Calculated properties

With r2SCAN, we obtain for Ti2FeNi3ZnSn (space group No. 160) a shear modulus μ of 53 GPa and an elastic modulus of 143 GPa. Calculations on Nd2TiVO6 (space group P2/c) with r2SCAN yield a shear modulus μ of 83 GPa and an elastic modulus of 216 GPa. Calculations on Fe3AlC (space group No. 166) with r2SCAN yield a shear modulus μ of 84 GPa and an elastic modulus of 214 GPa. With r2SCAN, we obtain for Nb5MoBiSb (space group No. 25) a shear modulus μ of 88 GPa and an elastic modulus of 228 GPa. Calculations on KCo3Ru4O12 (space group No. 204) with r2SCAN+U yield a shear modulus μ of 89 GPa and an elastic modulus of 235 GPa. With PBEsol, we obtain for Sc2WMn6 (space group No. 141) a shear modulus μ of 56 GPa and an elastic modulus of 153 GPa. Calculations on Hg3AsS4Cl (space group No. 186) with r2SCAN+rVV10 yield a shear modulus μ of 17 GPa and an elastic modulus of 44 GPa. With r2SCAN, we obtain for Ti3W5Ir2 (space group No. 123) a shear modulus μ of 102 GPa and an elastic modulus of 272 GPa. Calculations on Os2HfSi (space group No. 225) with r2SCAN+rVV10 yield a shear modulus μ of 123 GPa and an elastic modulus of 321 GPa. With r2SCAN+rVV10, we obtain for CsLiMn2P2 (space group P4/nmm) a shear modulus μ of 28 GPa and an elastic modulus of 64 GPa. Calculations on Cr6Co3NiSi2C2 (space group No. 46) with r2SCAN yield a shear modulus μ of 143 GPa and an elastic modulus of 354 GPa. With r2SCAN+rVV10, we obtain for TlPb2BiO4 (space group No. 35) a shear modulus μ of 16 GPa and an elastic modulus of 41 GPa. With r2SCAN, we obtain for AlB3C3 (space group No. 62) a shear modulus μ of 89 GPa and an elastic modulus of 230 GPa. Calculations on Mo2Si2O7 (space group No. 12) with r2SCAN+U yield a shear modulus μ of 73 GPa and an elastic modulus of 193 GPa. With r2SCAN, we obtain for CaMnFeHfO6 (space group No. 4) a shear modulus μ of 77 GPa and an elastic modulus of 202 GPa. With r2SCAN, we obtain for phosphorus oxynitride (space group No. 5) a shear modulus μ of 133 GPa and an elastic modulus of 323 GPa.